First-principles data

second transition state in the aqueous cleavage of the Si-H bond of SiH2(GeH3)-H (a cluster model of SiGe) by HF, 3 further explicit waters, etchant at 1 mol/L, associative path; at this point: Si-H breaks and H transfer by B3LYP-D4/C-PCM => Si(central)–H(leaving) bond length 1.746 angstrom, imaginary frequency magnitude 992 cm⁻¹
a-HfO$_2$ slab with 6.7 surface OH per nm², reaction [C6H6N]* + MoCl5 → Cl* + [C6H6N]MoCl4 at a full inhibitor layer of aniline (bound by aniline + OH* → C6H6N* + H2O; 4.2 per nm²), 1.19 nm² surface unit cell by HSE06-D3(BJ)//r²SCAN+rVV10 (remark: not checked against measurements; from a constrained structure, not a true saddle; one patch of a glass that a learned potential made; the adsorbed precursor is ionized, so this holds only at about one per cell) => reaction barrier from the adsorbed state 0.74 eV
gaseous RuCl2Br2⁻, quartet, anion of: dibromodichlororuthenium by ωB97M-V//ωB97X-D3(BJ) => electronic energy of the sextet state with respect to the quartet state 0.15 eV, electronic energy of the S = 1/2 state relative to the S = 3/2 state 0.30 eV
C-doped monoclinic ZrO$_2$ (P21/c) with 12.5% of cation sites substituted, zero stress, one Zr$_{28}$C$_4$O$_{64}$ special quasirandom structure (SQS) by DFT (LDA) (remark: not checked against measurements) => smallest pseudocubic lattice constant 5.103 angstrom, pseudocubic lattice parameter b$_{pc}$, with a$_{pc}$ ≤ b$_{pc}$ ≤ c$_{pc}$ 5.155 angstrom, largest pseudocubic lattice parameter 5.290 angstrom